Computed values

RbSbBrF3 (space group P-1), holes / r2SCAN+SOC (remark: The holes are so heavy that they may hop rather than move in bands, which the calculation assumes) / Seebeck coefficient at 900 K (doping 1e+18 per cm³) 790 μV/K / Seebeck coefficient at 900 K (doping 1e+19 per cm³) 592 μV/K / Seebeck coefficient at 900 K (doping 1e+20 per cm³) 393 μV/K / Seebeck coefficient at 900 K (doping 1e+21 per cm³) 191 μV/K